Simulation summary

r2SCAN predicts that UTaN2 in P63/mmc, #194 (spin polarization neglected) has a volume of 12.0 Å³/atom. r2SCAN predicts that NaAuSb in Cmcm, #63 has a density of 7.41 g/cm³, an energy above competing phases of 44 meV/atom, a cohesive energy of 2.73 eV/atom and a states at Fermi level of 0.14 per eV per atom. HSE06 predicts that CaSnO3 in Pnma has a calculated least direct gap of 4.37 eV. r2SCAN gives KSmAu4 in F-43m a density of 12.42 g/cm³, an energy above competing phases of 241 meV/atom and a states at Fermi level of 0.76 per eV per atom. r2SCAN predicts that LuFeSi in Pnma, #62 (spin polarization neglected) has a density of 9.22 g/cm³, a cohesive energy of 5.00 eV/atom and a states at Fermi level of 1.122 per eV per atom. PBEsol+DMFT at 600 K predicts that inverse spinel CuFe2O4 in Imma (double counting: following, kelvin: 600) has a magnetic ions' share of the states at the poorer edge of the gap by DMFT, taken as 0 if there is no gap or a wide band sets it of 20 %. r2SCAN+D3 gives Sr3V2O8 (strontium orthovanadate) in R-3m, #166 a magnetic moment of 0.00 μB/atom. r2SCAN gives Ca2MnIrO6 in P21/c, #14 a density of 6.44 g/cm³, an energy above competing phases of 31 meV/atom, a cohesive energy of 5.39 eV/atom and a states at Fermi level of 0.10 per eV per atom. r2SCAN gives La2PdH3O2 in C2/m, #12 a magnetic moment of 0.00 μB/atom. r2SCAN+U gives NaCuNiF6 in Pc, #7 a magnetic moment of 0.00 μB/atom. r2SCAN with spin-orbit coupling predicts that kesterite copper zinc germanium sulfide in I-4, #82 (temperature: 300, doping: 20) has a conductivity mass with 10²⁰ electrons per cm³ at 300 K of 0.39 mₑ, a peak power factor with electrons at 300 K for 10 fs of 5.1 μW/(cm K²), a peak power factor with electrons at 300 K for 10 fs along the best axis of 6.0 μW/(cm K²), a conductivity mass with 10²⁰ holes per cm³ at 300 K of 1.04 mₑ, a peak power factor with holes at 300 K for 10 fs of 16.8 μW/(cm K²) and a peak power factor with holes at 300 K for 10 fs along the best axis of 17.1 μW/(cm K²). r2SCAN predicts that Hf3Co4Si4 in Immm, #71 has a largest atomic moment of 0.56 μB, a magnetisation of 0.15 T, a size of the spin polarisation at Fermi level of 1 % and a lead of parallel spins over the best other order of 6.8 meV per magnetic atom.